## InTi4(010) surface (#71), 7.8-Å-thick slab
r2SCAN meta-GGA results
mean distance to the nearest neighbour: 2.797 Å
distance between the film's outermost nuclei: 6.228 Å
shortest distance between two atoms: 2.750 Å

## OsP4Ru(110) surface (#10), 10.1-Å-thick slab
HSEsol+SOC results
work function: 5.02 eV

## InCrO3 (Pnma)
HSE06 hybrid DFT results
remark: not the ground state
volume: 10.4 Å³ per atom

## CaGa2Pt2(100) surface (#139), 4.1-Å-thick slab
HSE06 hybrid DFT results
remark: doubtful: it includes the strain energy of another functional's geometry
surface energy: 1.08 J/m²